| Compound | Symmetry | Functional | Electrons per atom (filled shells, Y 4d) | Electrons per atom (filled shells, Ga 4s) | Band centre from the Fermi level (filled shells, Ga 4s) [eV] | Electrons per atom (filled shells, Ga 4p) | Band centre from the Fermi level (filled shells, Ga 4p) [eV] | Electrons per atom (filled shells, As 4s) |
|---|---|---|---|---|---|---|---|---|
| Y8GaAs3Se4 | R-3m | r2SCAN | 2.0 | 1.2 | -6.14 | 2.6 | -1.18 | 1.5 |